Calculated properties

Q: What does PBEsol give for the (100) surface of WGeSn in C2/m (slab thickness = 4.3 Å)?
A: The work function Φ is 4.48 eV.

Q: What does r2SCAN+rVV10 give for a sheet of α-PbO in P4/nmm (3 layers)?
A: The electron affinity (EA) is 2.41 eV.

Task: estimate the PBE result for the (001) surface of orthorhombic Ti3Sn (slab thickness = 9.5 Å).
Answer: electronic DOS in a window of about ±0.2 eV centered on the Fermi energy 1.434 states/eV per atom

Q: What does MACE-MPA-0 (machine-learned potential) give for YScAl2N4 in P1?
A: The speed of sound (shear waves, polycrystal) is 4.492 km s⁻¹ and the Debye characteristic temperature from elastic data is 655.9 K.